First-principles data

v2-sregTM predicts that a freestanding sheet of NbS2 (niobium disulphide) (P-6m2, No. 187) (3 layers) has a work function φ of 6.2 eV.

r2SCAN+rVV10 predicts that the (001) surface plane of Sc2BiO (P4/nmm, No. 129) (8.3 Å film) has a work function φ of 3.2 eV.

r2SCAN+D3(BJ) gives the (001) surface plane of K2IrO4 (C2/m, No. 12) (17.4 Å film) a work function φ of 3.2 eV.

PBEsol gives the (101) surface plane of RuNi8 (I4/mmm, No. 139) (12.7 Å film) a work function φ of 5.0 eV.

vdW-DF3-opt2 gives the (11-20) surface plane of Mg6Pd2Cu (P-3m1, No. 164) (9.1 Å film) a work function φ of 4.0 eV.

OFR2 predicts that the (100) surface of Mg2Sn5 (P4/mbm) (15.6 Å film) has a work function φ of 3.8 eV.

optB86b-vdW gives the (100) surface plane of BaCuAlSi2 (I-4m2, No. 119) (4.3 Å film) a work function φ of 3.2 eV.

HSE06 gives a thin film exposing the (110) face of HfPtNiIn (about 9 Å thick, with Sn for the outermost In) a work function φ of 4.3 eV.

r²SCAN predicts that the (100) surface plane of Co5Ag3 (Imm2, No. 44) (5.3 Å film) has a work function φ of 4.2 eV.

LDA predicts that the (100) surface plane of Sb5Se5S2 (C2/m, No. 12) (19.7 Å film) has a work function φ of 4.7 eV.

HSE06 predicts that the (110) surface plane of La2AgCu (P4/mmm, No. 123) (13.1 Å film) has a work function φ of 2.8 eV.

HSE06 gives the (10-10) surface of Hf6CuAs2 (P-62m) (12.7 Å film) a work function φ of 3.8 eV.

PBEsol predicts that Pb incorporated on the Ga sublattice in a sheet of InGaSSe (1 in 9) (remark: doubtful) has a work function φ of 5.1 eV.

HSE06 gives the (100) surface plane of Ag2CuSbSe4 (I-42m, No. 121) (14.3 Å film) a work function φ of 5.2 eV.

vdW-DF3-opt2 predicts that a freestanding sheet of TaPdTe2 (P2_1/c, No. 14) (1 layer) has a work function φ of 4.6 eV.

vdW-DF3-opt2 gives the (010) surface of Y2PtGa2 (C2/m) (8.5 Å film) (remark: doubtful: the cells may differ in a second way, such as a distortion that only some of them made, so their differences needn't come from the stated change) a work function φ of 4.0 eV.